Computed values

With AM05+SOC, we obtain for Ir4NiAu [P4/mmm] a density of electronic states g(E) within roughly 0.2 eV on either side of the Fermi level of 1.162 states/eV per atom.
Calculations on trinickel silicide [I4/mmm] (on the lattice of Ni3Ge) with r2SCAN+rVV10 yield a density of electronic states g(E) within roughly 0.2 eV on either side of the Fermi level of 0.669 states/eV per atom, an average electron speed at the Fermi level of 3.528 10⁵ m/s and a largest on-site spin moment of 0.000 μB.
Calculations on CuAl7 [P4/mmm] with hybrid DFT (HSE06) (remark: doubtful) yield a density of electronic states g(E) within roughly 0.2 eV on either side of the Fermi level of 0.314 states/eV per atom.
With rVV10, we obtain for CrAsS4 [C2/m] a density of electronic states g(E) within roughly 0.2 eV on either side of the Fermi level of 0.555 states/eV per atom, a spin polarization P close to the Fermi level of 37.57 %, a VRH shear modulus G of 19.96 GPa, a Young's modulus (Voigt–Reuss–Hill average) of 52.18 GPa, a largest on-site spin moment of 2.251 μB and a Poisson's ratio from the Hill-averaged bulk and shear moduli of 0.307.
Calculations on NbWVC3 [Cm] with optB88-vdW yield a density of electronic states g(E) within roughly 0.2 eV on either side of the Fermi level of 0.632 states/eV per atom.
Calculations on Lu3HfPd4 [Cm] (-0.8% uniaxial strain along [001]) with DFT (PBEsol) yield a density of electronic states g(E) within roughly 0.2 eV on either side of the Fermi level of 0.552 states/eV per atom, a strain energy of 0.317 meV atom⁻¹ and a σ_uniaxial (tensile > 0) of -0.791 GPa.
With WC, we obtain for Au4CuSn3 [Pmm2] a density of electronic states g(E) within roughly 0.2 eV on either side of the Fermi level of 0.355 states/eV per atom.
With DFT (r2SCAN), we obtain for ordered Ta0.5Nb0.5 [Fd-3m] a density of electronic states g(E) within roughly 0.2 eV on either side of the Fermi level of 1.356 states/eV per atom, an average electron speed at the Fermi level of 5.595 10⁵ m/s, a VRH shear modulus G of 46.36 GPa, a Young's modulus (Voigt–Reuss–Hill average) of 128.5 GPa, an elastic stiffness coefficient c11 of 262.8 GPa and an elastic stiffness coefficient c12 of 149.8 GPa.
Calculations on ScHf3Ta2 [P-62m] with hybrid DFT (HSE06) yield a density of electronic states g(E) within roughly 0.2 eV on either side of the Fermi level of 0.833 states/eV per atom.
With DFT (r2SCAN), we obtain for BaPd2P4 [I4/mmm] (on the lattice of BaNi2P4) a density of electronic states g(E) within roughly 0.2 eV on either side of the Fermi level of 0.254 states/eV per atom.
Calculations on La2GaAl2Ge [P-6m2] (+1% biaxial strain in the (0001) plane, other dimensions held) with r2SCAN+SOC yield a density of electronic states g(E) within roughly 0.2 eV on either side of the Fermi level of 0.407 states/eV per atom.
With hybrid DFT (HSE06), we obtain for Ba2N2I [C2/c] (on the lattice of Ba2N2Br) a density of electronic states g(E) within roughly 0.2 eV on either side of the Fermi level of 0.162 states/eV per atom.